First-principles data

## Al3P2As (#25), +1.2% shear deformation between [001] and [100]
r2SCAN meta-GGA results
calculated lowest direct band-gap energy E_dir: 1.779 eV

## Ge3SiO8 (#10)
HSE06@PBE results
calculated lowest direct band-gap energy E_dir: 3.676 eV

## In3GaAl2N6 (#156), -1% strain applied along the [0001] axis
HSE06@PBE results
calculated lowest direct band-gap energy E_dir: 1.285 eV

## cubic Na3SbS4
HSE06@PBE results
calculated lowest direct band-gap energy E_dir: 2.972 eV